First-principles data

According to PBEsol ΔSCF on r2SCAN+rVV10 geometries, a surface Co atom (bonded to 9 Co, and to N of the adsorbate; 0.2 Å above the adsorbate-free surface's top heavy atom) beside intact adsorbed BuNH2 on bare Co(0001) (coverage 1.19 per nm²) (remark: its lab check passed, but had no case like this; about the mean of a spin-split line) has a core-level Co 2p3/2 binding-energy shift (relative to the substrate's own line) of -0.11 eV.